RPBE//rev-vdW-DF2 run on the reaction CH2C* → CH2* + C* on Si-terminated MnP-type RhSi(011) (axes b < a < c) finished: E_TS − E_IS, with the adsorbed reactant as initial state = 2.25 eV
RPBE//rev-vdW-DF2 run on *BH₂ → *BH + *H over Ru(101̄5) finished: E_TS − E_IS, with the adsorbed reactant as initial state = 0.14 eV
RPBE//rev-vdW-DF2 run on the reaction Cu(acac)2* → Cu(CH3C(O)CHC(CH2)O)(acac)* + H* on Al-terminated θ-CuAl2(001) precovered with 21.9 Cu per nm², 1.83 nm² cell, acac: acetylacetonate (remark: the surface itself rearranges; the layer rearranges into a lower form than its reference; an adsorbed state may be short-lived; it may split as it lands; counts from the reactant's rearranged layer; the top may be too high, as its layer is in a higher form than the reactant's; the layer is metastable) finished: E_TS − E_IS, with the adsorbed reactant as initial state = 1.47 eV
optB88-vdW//rev-vdW-DF2 run on reaction Mo(acac)* → Mo* + acac* on Mo(321), acac: acetylacetonate (remark: the same calculation in rev-vdW-DF2 missed its lab check) finished: E_TS − E_IS, with the adsorbed reactant as initial state = 0.39 eV